According to DFT-LDA, MgHgIn4S8 [F-43m] has a calculated minimum direct band gap of 0.845 eV.

At the DFT (PBEsol) level, SnGeSb4Te8 [Cm, monoclinic] (ε = +2% along [001], all other strain components zero) shows a calculated minimum direct band gap of 0.180 eV.